First-principles data

trigonal PdTe2 (space group P-3m1, trigonal), under an applied pressure of 6 GPa by MACE-MPA-0 (machine-learned potential) => lowest zone-center optical phonon frequency (negative if imaginary) 86.79 cm⁻¹
orthorhombic Mg3SSe2 (space group Imm2, orthorhombic) by SevenNet-l3i5 (machine-learned potential) => lowest zone-center optical phonon frequency (negative if imaginary) 73.19 cm⁻¹
tetragonal KScHf2O6 (space group I-42m, tetragonal) by SevenNet-0 (machine-learned potential) => lowest zone-center optical phonon frequency (negative if imaginary) -208.1 cm⁻¹
monoclinic ordered Sn0.5Ge0.5Te (space group Cm, monoclinic) by DFT-LDA => lowest zone-center optical phonon frequency (negative if imaginary) 39.73 cm⁻¹
tetragonal TiTaMo2 (space group P4/mmm, tetragonal) by PET-OMat-S (machine-learned potential) => lowest zone-center optical phonon frequency (negative if imaginary) 110.9 cm⁻¹
rock-salt VC (space group Fm-3m, cubic), (001) plane strained biaxially by +1% by r2SCAN meta-GGA => lowest zone-center optical phonon frequency (negative if imaginary) 500.5 cm⁻¹
Pb2BiPS6 (space group C2/m) by PET-OMat-S (machine-learned potential) => lowest zone-center optical phonon frequency (negative if imaginary) -92.62 cm⁻¹
trigonal CSi3 (space group P3m1, trigonal) by DFT (PBE) => lowest zone-center optical phonon frequency (negative if imaginary) 136.0 cm⁻¹